First-principles data

When BaSrMgWO₆ (space group F4̄3m) is calculated with BLYP, the bulk modulus B_0 is 119 GPa.

We ran GGA-PBEsol on a neutral yttrium-site vacancy in Y₂Sc₂InN₅ (space group C2/m) (supercell size: 30 atoms) (remark: doubtful) and found that its total spin moment per cell is 0.057 μB and its largest local magnetic moment (spin contribution) is 0.008 μB.

When wurtzite ZnS(101̄0) surface (t_film = 6.6 Å) is calculated with DFT-LDA, the calculated bandgap is 2.37 eV. Measurements on bulk ZnS (2H, P63mc) find a band gap of 3.91 eV (2 K, gap at Gamma).

When ordered Mg₀.₈Zn₀.₁Cd₀.₁O (space group P2/m) is calculated with HSE06@PBE, the calculated bandgap is 4.27 eV.